B<sub>3</sub>V<sub>3</sub>N<sub>8</sub> (P-6, No. 174), uniaxial strain ε = -3% along [1-100] | PBEsol | density of states within about 0.4 eV of the Fermi energy: 0.161 states/eV per atom | energy relative to the unstrained structure: 5.387 meV/atom | uniaxial stress (tension positive): -5.965 GPa
WReS3Se (Cm) | PBEsol | density of states within about 0.4 eV of the Fermi energy: 0.391 states/eV per atom
TiMn2 (P63/mmc), on the lattice of HfMn2 | PBEsol | density of states within about 0.4 eV of the Fermi energy: 1.357 states/eV per atom
HfTi2N3 (C2/c) | PBE | density of states within about 0.4 eV of the Fermi energy: 0.422 states/eV per atom | total-energy difference E − E(ordered Immm): 1.317 meV/atom
Ni<sub>2</sub>CoB<sub>3</sub> (C2/m, No. 12), 3 GPa | LDA | density of states within about 0.4 eV of the Fermi energy: 0.357 states/eV per atom
Co<sub>5</sub>CuO<sub>6</sub> (P3m1, No. 156), 8 GPa | PBE | density of states within about 0.4 eV of the Fermi energy: 0.980 states/eV per atom | spin polarisation near the Fermi level: -35.72 % | largest atomic spin magnetic moment: 2.383 Bohr magnetons
MoHfSi (Pnma, No. 62), +3% (001) biaxial strain | LDA (remark: doubtful: the average over energy may be far from the value at the Fermi level itself, and can even change the other way) | density of states within about 0.4 eV of the Fermi energy: 0.448 states/eV per atom
Cu<sub>3</sub>S<sub>2</sub>Se (P3m1, No. 156) | r2SCAN | density of states within about 0.4 eV of the Fermi energy: 0.749 states/eV per atom
Ca5Si3 (I4/mcm) | PBE (remark: doubtful) | density of states within about 0.4 eV of the Fermi energy: 0.422 states/eV per atom
Al<sub>8</sub>Ni<sub>2</sub>PtRu (C2, No. 5), sheared by +3.38% between the [010] and [100] axes | SCAN | density of states within about 0.4 eV of the Fermi energy: 0.413 states/eV per atom
SnSi<sub>5</sub>C<sub>4</sub>Ge<sub>2</sub> (P3m1, No. 156), +1.5% (10-10) biaxial strain | LDA | density of states within about 0.4 eV of the Fermi energy: 0.172 states/eV per atom
Ni<sub>8</sub>CoFe<sub>3</sub> (P2/m, No. 10), -1.5% (010) biaxial strain | PBE | density of states within about 0.4 eV of the Fermi energy: 0.743 states/eV per atom | spin polarisation near the Fermi level: -52.85 % | largest atomic spin magnetic moment: 2.832 Bohr magnetons